DFT results

InAs in F-43m, cubic, slip by 1/2[1-10] on (111), cut between bilayers, i.e. shuffle set by LDA on r2SCAN geometries (remark: not checked against measurements) → unstable SFE with out-of-plane relaxation only 777 mJ/m²
AlAs in F-43m, slip by 1/2[1-10] on (111), in the shuffle set, under 3% compressive strain along the plane's normal, counting the work against that constant stress by LDA on r2SCAN geometries (remark: not checked against measurements) → unstable SFE with both in-plane and out-of-plane relaxation 876 mJ/m²